{"formula": "lithium scandium oxide", "sg": "No. 141", "case": "temperature: 300", "xc": "HSE06", "HSE06 lattice thermal conductivity κ_lat in the c direction at 300 K from the phonon Boltzmann equation [W/mK]": 5.95}